With WC, we obtain for Ga2PAs (space group P3m1) (-0.5% biaxial strain in the (0001) plane) a volume of 21.6 Å³/atom.

Calculations on InGa6P7 (space group Imm2) (+0.8% biaxial strain in the (001) plane) with GFN1-xTB (tight binding) yield a volume of 23.0 Å³/atom.

Calculations on MgLaNi2Sb2 (space group P-3m1) with GGA-PBEsol yield a volume of 19.6 Å³/atom.

With r²SCAN, we obtain for Li2InAlSeS3 (space group P1) a volume of 22.1 Å³/atom.

With GGA-PBEsol, we obtain for ScInN2 (space group Pmmm, No. 47) a volume of 11.9 Å³/atom.

Calculations on SbS2 (space group C2/m, No. 12) with optB86b-vdW yield a volume of 23.0 Å³/atom.

Calculations on CdZnSSe (space group P-4m2) with PET-OMat-S (machine-learned potential) yield a volume of 24.8 Å³/atom.

Calculations on SnGe4Se4Te (space group R3m, No. 160) (under biaxial strain of +1.5% in the (0001) plane) with r²SCAN yield a volume of 25.6 Å³/atom.